DFT results

r2SCAN run on InGaZnO4 in a low-density amorphous state at 5.24 g/cm³, H atom (of a hydroxyl; nearest O at 0.988 and 1.91 Å; its O has Zn at 2.01 Å (which has 4 O), Zn at 2.10 Å (4 O), Zn at 2.19 Å (4 O)) at interstitial H (charge -1; as a hydroxyl; nearest metals Zn at 2.4 Å, Zn at 2.5 Å, Zn at 2.6 Å, In at 3.1 Å and Ga at 3.3 Å) (remark: such values missed their lab check, which had only other elements; a learned potential made the glass; metals trap two of the electrons, and in HSE06 such forms are almost never as stable as charge +1; includes a lasting rearrangement of the glass) finished: quadrupole coupling C_Q of ²H = 0.229 MHz, field-gradient asymmetry η = 0.06